PbTaCSn in P3m1 by PET-OMat-S (machine-learned potential) → minimum optical phonon frequency ω_min at the Γ point (imaginary modes negative) 29.93 cm⁻¹
Sc3BSn in Pm-3m, +1% uniaxial strain along [111] by DFT-LDA → minimum optical phonon frequency ω_min at the Γ point (imaginary modes negative) 124.4 cm⁻¹
Au-Cd compound Au3Cd in Pm-3m, at 3 GPa by PET-OMAD-S (machine-learned potential) → minimum optical phonon frequency ω_min at the Γ point (imaginary modes negative) 79.03 cm⁻¹
MgZnPF in P-6m2 by PET-MAD-S 1.6+D3(BJ) (machine-learned potential) → minimum optical phonon frequency ω_min at the Γ point (imaginary modes negative) 56.90 cm⁻¹
Cr-Tl compound Cr2Tl in I4/mmm, +3% biaxial strain in the (001) plane by GGA-PBEsol → minimum optical phonon frequency ω_min at the Γ point (imaginary modes negative) 115.3 cm⁻¹
In2GaP2As in Cm by PET-OMat-S (machine-learned potential) → minimum optical phonon frequency ω_min at the Γ point (imaginary modes negative) 44.24 cm⁻¹
CuAu-ordered CuInSe2, -1% biaxial strain in the (001) plane by PBEsol+D3 → minimum optical phonon frequency ω_min at the Γ point (imaginary modes negative) 46.78 cm⁻¹
HfTiO4 in P4/mmm by GGA-PBEsol → minimum optical phonon frequency ω_min at the Γ point (imaginary modes negative) -305.9 cm⁻¹, average high-frequency dielectric constant 7.689, mean long-wavelength refractive index 2.773 [experimental value: HfTiO4 (orthorhombic, Pbcn): refractive index 2.08 (film, at 550 nm, as deposited, XPS Hf:Ti 0.48:0.52)]
ScAlN2 in P4/mmm by SevenNet-l3i5 (machine-learned potential) → minimum optical phonon frequency ω_min at the Γ point (imaginary modes negative) 31.85 cm⁻¹
scandium indium aluminum nitride Sc2In2AlN5 in R3m by PET-OMAD-S (machine-learned potential) → minimum optical phonon frequency ω_min at the Γ point (imaginary modes negative) 91.59 cm⁻¹
CdZnSeTe in R3m by GGA-PBEsol → minimum optical phonon frequency ω_min at the Γ point (imaginary modes negative) 35.47 cm⁻¹
barium selenide BaSe3 in P-421m, +2.25% biaxial strain in the (001) plane by PET-OMAD-S (machine-learned potential) → minimum optical phonon frequency ω_min at the Γ point (imaginary modes negative) 50.46 cm⁻¹
orthorhombic BaF2 by GGA-PBE → minimum optical phonon frequency ω_min at the Γ point (imaginary modes negative) 35.14 cm⁻¹, average high-frequency dielectric constant 2.519, mean long-wavelength refractive index 1.587 [experimental value: refractive index 1.518 (9-coordinated Ba, at 589 nm, mean over crystal directions if anisotropic); BaF2 (Fm-3m): electronic permittivity 2.16]
MoSn2 in P6222 by GGA-PBE → minimum optical phonon frequency ω_min at the Γ point (imaginary modes negative) 74.01 cm⁻¹
trigonal Te in P3121, -3% biaxial strain in the (0001) plane by PET-OMat-S+D3(BJ) (machine-learned potential) → minimum optical phonon frequency ω_min at the Γ point (imaginary modes negative) 73.92 cm⁻¹
Nb-W-Al compound NbWAl6 in P4/mmm by GGA-PBEsol → minimum optical phonon frequency ω_min at the Γ point (imaginary modes negative) 121.4 cm⁻¹